YCu4Al8 in I4/mmm, tetragonal | optB88-vdW | density of states within about 0.4 eV of the Fermi level: 0.271 states/eV per atom
GeAs2STe3 in Imm2, orthorhombic | PBE | longest distance from S to its first shell of neighbours: 2.327 Å
ordered Zr0.5Hf0.5O2 in P-4m2, tetragonal | PBE (remark: doubtful) | hole mass (harmonic mean over directions): 1.542 m_e
GdCo3Ge2 in P-62m, hexagonal | PBE+U | calculated gap between filled and empty bands at the mesh's k-points, which can be wider than the band gap (0 if under 0.1 eV): 0.00 eV